Computed values

With r2SCAN meta-GGA, we obtain for an O atom (bonded to 3 In and 1 Ga; 3.90 Å from the defect) at interstitial H (charge -1; as a hydroxyl; nearest metals Ga at 2.4 Å, In at 2.5 Å, Ga at 2.7 Å, Zn at 2.7 Å and In at 2.7 Å) in amorphous multicomponent oxide with In, Ga and Zn cations in a mole ratio of 2:1:1 (remark: not checked against measurements; a learned potential made the glass; metals trap two of the electrons, and in HSE06 such forms are almost never as stable as charge +1; includes a lasting rearrangement of the glass; without the cell's charged background, about 0.2 eV higher per unit of positive charge; with the core hole its sign may differ) an initial-state contribution to the O 1s binding energy shift from the average over O atoms in the defect-free film of 0.72 eV and an O 1s BE shift (initial state only, same atom, defective minus pristine) of -0.36 eV. With rev-vdW-DF2, we obtain for the reaction Ti(N(CH3)2)2Cl2* → Ti(CH3NCH2)(N(CH3)2)Cl2* + H* on Si/Ti-terminated C54-TiSi2(131) (axes a < b < c) (remark: the barrier may be too low, as DFT didn't follow the whole path; it probably has a faster way to split) a TS C···H distance (bond cleavage) of 2.03 Å, a ν_imag of the transition state (magnitude, slab frozen) of 463 cm⁻¹, a Q_ads^TS (Bader, net) of -1.18 e and a ZPE correction to Ea,fwd of -0.19 eV. With RPBE-D3//r²SCAN+rVV10, we obtain for Pt(MeCp)Me3 adsorbed on a free monolayer of WS2 (not dissociated, surface concentration 0.72E14 cm-2) (remark: not checked against measurements) an E_slab+ads − E_slab − E_ads,free of -0.69 eV. With RPBE on r²SCAN geometries, we obtain for Y_W in a-W64B20N16 (mean across local environments, one per site) (remark: not checked against measurements; a learned potential made the glass) a substitution energy relative to bulk Y and bulk W of 0.63 eV. Calculations on Si dangling bond with mixed Ge/O/Si backbonding near the interface of a HfO2/SiO2 stack on Si0.5Ge0.5(001) pseudomorphic to Si (0.4 Å into the Si0.5Ge0.5 from interface 4, the lower (001) face of Si0.5Ge0.5 against SiO2, total charge 0, reaction: among the atoms of Si• + HF, a step that breaks Hf-F and forms Si-F) with HSE06 hybrid DFT (remark: one path at one site in one model; the reactants have a lower arrangement; not checked against measurements) yield an EIS − E(DB⁰) − E(HF, gas) of -1.80 eV. Calculations on the reaction 1/2 H2(g) → H(surface) on initially bare GaN(10-10), after adsorbing 12.2 H per nm² (0.99 nm² cell) with (RPA+rSE)@PBEsol//r²SCAN+rVV10 (remark: not checked against measurements) yield an integral reaction energy at this coverage, averaged from zero coverage of -0.83 eV. Calculations on the band of the symmetric C-H stretch of CH3 bonded to C (6 modes per cell) at the reacting site after the step N-H* + Mo(NtBu)2(NMe2)2 → N-Mo(NtBu)2(NMe2)* + HNMe2 on β-phase Si3N4 (0001) surface with areal densities of 6.0 NH2/nm² and 6.0 NH/nm² (1.5 nm² surface cell) with DFT (PBEsol) (remark: not checked against measurements; the product may have lower forms) yield an IR intensity per cell with the field normal to the surface of 33 km/mol. With HSE06 on r²SCAN geometries, we obtain for an O atom (bonded to 1 In and 2 Ga; 3.91 Å from the defect) at interstitial H (charge -1; as H on metal; nearest metals Ga at 1.6 Å, In at 2.1 Å, In at 2.6 Å, In at 3.2 Å and In at 3.5 Å) in amorphous ternary oxide containing indium and gallium in a mole ratio of 2 to 1 (remark: such values missed their lab check; a learned potential made the glass; usually not the lowest form at this charge) a NQCC C_Q for ¹⁷O of 3.92 MHz. Calculations on solid Al2(NHtBu)2(NMe2)4 (molecular solid crystallizing in P21/c, primitive cell containing 2 formula units) with rev-vdW-DF2 yield a lowest zone-center optical phonon frequency of 22 cm⁻¹. With PBEsol + harmonic transition-state theory on rescaled r²SCAN geometries and vibrations, we obtain for one additional B atom incorporated in an amorphous Al60Ti40 matrix (without quantum tunnelling, averaged across cells) (remark: not checked against measurements; a site's energy may be too low, if the glass itself settled; a most stable site has a host atom moved to another place, and a lower one may have been missed; a learned potential made the glass; may be off by several orders of magnitude) a log10 of the diffusion coefficient in m²/s at 25 °C of -42.0, a log10 of the diffusion coefficient in m²/s at 100 °C of -34.8 and a log10 of the diffusion coefficient in m²/s at 400 °C of -22.2. With r²SCAN+rVV10, we obtain for P21/c HfO2 with 18.8% of the cations replaced by Ho, charge-balanced by O vacancies at 4.69% site concentration (fully relaxed, single Hf26Ho6O61 SQS) a lattice angle β of 98.6 deg and a crystal volume per cation-sublattice site of 35.27 Å³. Calculations on an ordered alloy with Sb on 1 of 8 N sites in AlN (space group P63mc, No. 186) (wurtzite-type, uncharged Al8N7Sb cell in space group P3m1, under pure shear stress along [-12-10] on (10-10), remaining stresses relaxed) with r2SCAN meta-GGA yield an elastic strain energy per atom at a shear strain of 19.2% of 98.9 meV/atom and an elastic strain energy per atom at a shear strain of 20.1% of 105.1 meV/atom. With rev-vdW-DF2, we obtain for Si2Cl6 adsorbed on Si-terminated Mo3Si(110) precovered with 14.8 O per nm² (1.35 nm² cell) (remark: this method missed its lab check on clean surfaces; the surface itself rearranges; the layer rearranges into a lower form than its reference; the layer has a lower arrangement that the search missed; it binds differently on the clean surface) a ΔΔE_ads vs. clean surface (positive = weaker binding) of 0.27 eV. With r2SCAN meta-GGA, we obtain for a free-standing 1.12 nm thick (101) film of Mo2N (space group I41/amd, No. 141) (18 atomic planes, both surfaces ending in Mo 0.94 Å above the adjacent Mo/N plane as cut, [1-1-1] transport direction, at 300 K) (remark: not checked against measurements) a ballistic conductance per unit width at E − EF = -0.2 eV of 5.01 G₀/nm, a ballistic conductance per unit width at E − EF = -0.1 eV of 4.93 G₀/nm, a ballistic conductance per unit width at E − EF = +0.1 eV of 5.94 G₀/nm and a ballistic conductance per unit width at E − EF = +0.2 eV of 6.96 G₀/nm. Calculations on a free-standing 1.13 nm thick (111) film of Pt (space group Fm-3m) (5 atomic layers, with 7.5 O atoms/nm² adsorbed in an ordered layer on the top face, 300 K, current along [10-1]) with RPBE on rescaled PBEsol geometries (remark: not checked against measurements) yield a width-normalized ballistic conductance of 16.0 G₀/nm, a ballistic Landauer conductance per cross-sectional area G/A of 1.08 ×10¹⁵ S/m², a Sharvin conductance per unit area relative to the bulk value of 0.535, a conductivity ratio σ/σ_bulk assuming equal, constant relaxation times of 0.295 and a ballistic conductance normalized to the clean-film value in the same crystallographic direction of 0.587. Calculations on the gas-phase protolysis Al(C2H5)Cl2 + HCl → AlCl3 + C2H6 with transition-state theory with Eckart tunneling on ωB97M-V//ωB97X-D3(BJ) (remark: this method missed its lab check on rates) yield a log10 rate constant (cm3 molecule-1 s-1, 100 °C, high-P limit) of -15.3, a log10 rate constant (cm3 molecule-1 s-1, 200 °C, high-P limit) of -14.9, a log10 rate constant (cm3 molecule-1 s-1, 300 °C, high-P limit) of -14.6 and a log10 rate constant (cm3 molecule-1 s-1, 400 °C, high-P limit) of -14.4. With ωB97M-V/SMD//B3LYP-D4, we obtain for the cleavage of the Ge–Si bond by aqueous NH2O⁻ in the GeH(SiH3)2-SiH3 cluster model of SiGe (3 additional explicit water molecules, 1 M etchant, direct pathway without adduct formation) (remark: this method missed its lab check) a Gibbs free energy of the reactant complex relative to the separated reactants at 25 °C of 27.4 kJ mol⁻¹, a G(intermediate) − G(separated reactants) at 25 °C (bond broken, new group on the center) of 111.5 kJ mol⁻¹, a Gibbs free energy of TS2 (Ge–O bond formation with H transfer) relative to the separated reactants at 25 °C of 132.5 kJ mol⁻¹ and a ΔG of the product complex vs. separated reactants (25 °C) of 34.6 kJ mol⁻¹. With G0W0@ωB97X-D3(BJ)//ωB97X-D3(BJ), we obtain for gaseous SiMe2(vinyl) (name: dimethyl(vinyl)silicon) (remark: not checked against measurements) a binding energy of occupied level 13, counted from the highest, with levels of like energy grouped of 22.2 eV, a binding energy of occupied level 14, counted from the highest, with levels of like energy grouped of 22.7 eV and a binding energy of occupied level 15, counted from the highest, with levels of like energy grouped of 24.1 eV. Calculations on W_Pb in rock-salt PbSe (space group Fm-3m, No. 225) with r²SCAN+rVV10 with HSE06 band edges (remark: spin-orbit coupling matters here, and is left out; less sure for a partly filled d or f shell; a charge may not be stable; this method missed its lab check) yield a transition level ε(4+/3+) measured from the VBM of 0.26 eV, a transition level ε(4+/3+) measured down from the CBM of 0.46 eV, a transition level ε(3+/2+) measured from the VBM of 0.26 eV, a transition level ε(3+/2+) measured down from the CBM of 0.46 eV, a transition level ε(2+/+) measured from the VBM of 0.40 eV and a transition level ε(2+/+) measured down from the CBM of 0.32 eV. Calculations on Ir(111)/Ru(0001) (coherent interface, interfacial solute: Si) (solute coverage 1 atom per 0.77 nm², 1:1 coincidence cell, 0° rotation, Ru strained 0.5% and 0.5%) with DFT (PBEsol) (remark: not checked against measurements; an idealized interface, with no sites tried inside the Ru) yield a min E_seg vs. substitutional solute in bulk Ir (E_seg < 0: segregation favored) of 0.01 eV. With r²SCAN on HSE06 geometries, we obtain for Ga on Zr's site next to Hf on Zr's site in monoclinic ZrO2 (space group P21/c) (charge 0, spin 1/2, about C1 symmetry, nucleus: Ga with 6 O at 1.91 to 2.17 Å, part of the defect, 2.17 Å from the atom with the most spin) (remark: a lower, rearranged state exists; the isotropic part lacks core polarization; in a test radical the isotropic part was over 25% off the all-electron value) a ⁶⁹Ga isotropic hyperfine coupling of -42.3 MHz and a b(⁶⁹Ga) (axial hf term, A∥ = a + 2b) of -0.95 MHz. With DFT (PBEsol), we obtain for the band of the antisymmetric Ru-C stretch of C bonded to O and Ru (mixed with the skeletal bend at C bonded to three C and Ru; the higher in wavenumber of 2 such; one mode per cell) at the reacting site after the step Ru(dmbd)(CO)3 → Ru(dmbd)(CO)2* + CO (dmbd = 2,3-dimethylbutadiene) on hydroxyl-terminated α-Al2O3(0001) (15.3 μ-OH/nm²) (1.4 nm² surface cell) (remark: not checked against measurements; the product may have lower forms) an IR intensity per cell with the field normal to the surface of 0.4 km/mol. With RPBE on rescaled r²SCAN geometries, we obtain for an extra Br atom in amorphous Ti42Si8N50 (in one cell, at the most stable site, with nearby atoms Ti 2.53, Ti 2.61, Ti 2.65, N 2.80, Ti 2.81 Å away, without zero-point energy) (remark: not checked against measurements; the glass itself settled at a site, which makes this unsure; a cell of the glass isn't fully settled; a most stable site has a host atom moved to another place, and a lower one may have been missed; a learned potential made the glass) an energy of solution per solute atom at the most favorable site with respect to gas-phase Br2 of -0.77 eV. With r2SCAN meta-GGA, we obtain for an O atom (bonded to 1 In, 2 Ga and 1 Zn; 2.97 Å from the defect) at an O vacancy holding two H (charge 0; as two H on metals; the missing O was bonded to 1 In, 1 Ga and 1 Zn; nearest metals Ga at 1.7 Å, Zn at 2.1 Å, In at 2.2 Å, Zn at 3.4 Å and Ga at 3.5 Å) in amorphous In-Ga-Zn oxide (In:Ga:Zn = 2:1:2) (remark: not checked against measurements; a learned potential made the glass; with the core hole its sign may differ) an initial-state contribution to the O 1s binding energy shift from the average over O atoms in the defect-free film of 0.56 eV and an O 1s BE shift (initial state only, same atom, defective minus pristine) of -0.28 eV. With RPBE + harmonic transition-state theory on rescaled r²SCAN geometries and vibrations, we obtain for O migration by the interstitial mechanism in NbB2 (space group P6/mmm) (in the fastest direction, within the (001) plane, under 1 bar each of H2O and H2, as if the solution stayed dilute and no compound formed) (remark: not checked against measurements; the real crystal is probably full of vacancies, unlike this ideal one) a log₁₀ of the permeability Φ (atoms m⁻¹ s⁻¹) at 100 °C of -50.8, a log₁₀ of the permeability Φ (atoms m⁻¹ s⁻¹) at 400 °C of -19.3 and a log₁₀ of the permeability Φ (atoms m⁻¹ s⁻¹) at 800 °C of -4.5. With rev-vdW-DF2 on r²SCAN+rVV10 geometries, we obtain for one Ar atom in HfAl2O5 in the amorphous state (diffusion bottleneck in a single cell, its center 1.09 Å from the closest atom of the guest-free glass, closest contact d(Ar–O) = 2.43 Å) (remark: not checked against measurements; a learned potential made the glass; bonds of the glass change; one of the path's saddles is unconfirmed, so the barrier may be too low) a permeation activation energy EP (maximum along the most favorable pathway through the glass, measured from the free gas) of 5.46 eV and a diffusion energy barrier ΔE_diff (top of the easiest pathway through the glass, with the lowest-energy site as zero) of 3.42 eV. Calculations on an O vacancy near the interface of amorphous ZrO2 on amorphous SiO2 (4.1 Å into the amorphous SiO2 from interface 2, at a site bonded to 2 Si, Fermi level at the VBM of amorphous ZrO2, against O2 molecules) with r2SCAN meta-GGA (remark: one site in one model; not converged with the cell's size; not checked against measurements) yield a formation energy, charge state +2 of 2.85 eV. With TASK, we obtain for oxygen-vacancy–hydrogen complex near the interface of an amorphous HfO2 film on amorphous InGaZnO4 (a-InGaZnO4 side of interface 2, d = 2.0 Å) (remark: one site in one model; shallow levels aren't counted; the passivant doesn't stay bonded at the defect; includes a wider rearrangement of the stack; its depth differs with its charge) an equilibrium trap charge state with EF at Ev of a-InGaZnO4 of 3 e and a most stable charge state when EF lies at the CBM of a-InGaZnO4 of 1 e. Calculations on Pt_Pb in tetragonal PbTiO3 (space group P4mm, No. 99) with DD-RSH-CAM (remark: spin-orbit coupling matters here, and is left out; less sure for a partly filled d or f shell) yield a transition level ε(+/0) measured from the VBM of 0.42 eV and a transition level ε(+/0) measured down from the CBM of 3.44 eV. With r²SCAN+rVV10, we obtain for the band of the up-and-down vibration of H bonded to three Mo (mixed with the in-plane vibration of H bonded to three Mo; one mode per cell) at the reacting site after the step H2S → SH* + H* (H2S dissociates at a bond to H) on Mo(110), with half a layer of O in threefold hollows (2×1) (1.1 nm² cell) (remark: not checked against measurements; the product may have lower forms) an IR intensity per cell with the field normal to the surface of 0.8 km/mol. With rev-vdW-DF2, we obtain for Rh(EtCp)(cod) adsorbed on Rh(111) precovered with 7.6 O per nm² (1.57 nm² cell, cod: 1,5-cyclooctadiene) (remark: this method missed its lab check on clean surfaces; includes a transfer of charge that depends on the cell, and is probably overstated; the layer has a lower arrangement that the search missed; the search may have missed a lower arrangement of the layer; it binds differently on the clean surface) a ΔΔE_ads vs. clean surface (positive = weaker binding) of 0.21 eV. With RPBE on r²SCAN geometries, we obtain for vacancy-mediated migration of scandium in RuAl (space group Pm-3m, No. 221) (Sc on an Ru site next to an Ru vacancy, the lowest-energy complex having Sc shifted to Al's site, μ limits set by elemental references or spontaneous vacancies, other phases excluded) (remark: the same calculation in r2SCAN missed its lab check; an upper bound; diffusion in real samples may be far faster) a Q with thermal equilibrium vacancies (Ru-rich limit) of 3.54 eV and a Q with thermal equilibrium vacancies (Al-rich limit) of 2.27 eV.